PBEsol+D3(BJ) predicts that LaCaBa2Te4 [No. 10] (remark: doubtful: it includes the strain energy of another functional's geometry) has an E_form of -1.6 eV per atom.

vdW-DF2 gives BaSiGe [P2/c] (remark: doubtful: it includes the strain energy of another functional's geometry) an E_form of -0.4 eV per atom.

PBEsol gives Y3Ca3AsP2S3 [No. 8] an E_form of -1.8 eV per atom.

PET-OMAD-S+D3(BJ) (machine-learned potential) predicts that Ga2Cd4AgCuSe8 [No. 6] has an E_form of -0.4 eV per atom.

HSE06 gives AlGaInSb3 [No. 156] an E_form of -0.2 eV per atom.

HSE06 gives LuCsTe2 [No. 166] an E_form of -1.5 eV per atom.

PBEsol predicts that YLa5C3Se3 [No. 8] has an E_form of -1.0 eV per atom.

BEEF-vdW gives In2AgSc3 [No. 164] (remark: doubtful: it includes the strain energy of another functional's geometry) an E_form of -0.3 eV per atom.

LDA gives LiAg3ZrSe4 [P-43m] (remark: doubtful: it includes the strain energy of another functional's geometry) an E_form of -0.6 eV per atom.

PET-OMAD-S (machine-learned potential) predicts that In3P2Sb [No. 36] has an E_form of -0.1 eV per atom.

r2SCAN predicts that Ga2HgZn3V2 [No. 69] has an E_form of 0.0 eV per atom.

HSE06 gives Zn2Ni4La [No. 139] (remark: doubtful: it includes the strain energy of another functional's geometry) an E_form of -0.2 eV per atom.

r2SCAN+D3(BJ) gives Bi6Se4S2Te3 [P-1] an E_form of -0.3 eV per atom.

HSE06 predicts that Ti2W2AlC3 [P63mc] has an E_form of -0.6 eV per atom.

r2SCAN predicts that Sr6Se2TeS3 [Cm] has an E_form of -2.3 eV per atom.

r2SCAN+rVV10 predicts that KGeVCl6 [No. 149] has an E_form of -1.6 eV per atom.